DFT results

HSE06 predicts that Ir replacing Ga in zinc-blende gallium(III) arsenide [F4̄3m] (charge +1, spin 1/2, about C3v symmetry, nucleus: As with 1 Ir at 2.40 Å and 3 Ga at 2.48 Å, 2.4 Å from the atom with the most spin) (remark: sensitive to the k-mesh; rough, as it's sensitive to the k-mesh; the isotropic part lacks core polarization; in a test radical the isotropic part was over 25% off the all-electron value) has a principal ⁷⁵As hyperfine value (smallest in size) of 135 MHz, a principal ⁷⁵As hyperfine value (middle in size) of 135 MHz and a principal ⁷⁵As hyperfine value (largest in size) of 282 MHz.